Computed values

At the r²SCAN level, FrLiF2 [C2/c] shows a V/N of 18.8 Å³/atom.

According to r²SCAN+rVV10, KSbCl6 [C2/c] has a V/N of 28.6 Å³/atom.